{"compound": "Cd2N2Se3S3", "space_group": "P1", "method": "vdW-DF-cx", "remark": "doubtful: it includes the strain energy of another functional's geometry", "ΔH_mix relative to CdNSe3 (R-3) and CdNS3 (R-3) [meV atom⁻¹]": -4.854}